{"formula": "O-precovered Ru(0001) (0.25 ML, hcp sites, 2×2)", "case": "Ru atom (in C5H5Ru; bonded to 5 C, and to O and Ru of the surface) of the adsorbed product of the step RuCp2 → Ru(C5H5)* + C5H5*, adsorbed at an areal density of 0.99/nm²", "xc": "r2SCAN on r2SCAN+rVV10 geometries", "remark": "the product may have lower forms", "Bader charge on Ru in the ground state [e]": 0.55, "atoms-in-molecules (AIM) charge on Ru with the core vacancy present and its charge counted [e]": 0.25, "Bader electron gain ΔN of the adsorbate in response to core ionization (overestimates the transferred charge)": 1.12}